Calculated properties

Within HSE06+BSE, orthorhombic ZnSiN2 [Pna21] is found to have a refractive index at 589 nm with excitons of 2.295. Experiment gives ZnSiN2 (Pna21) a refractive index of 2.205 (film, at 676.4 nm, along c, TE max guided mode, assumed to be n_z).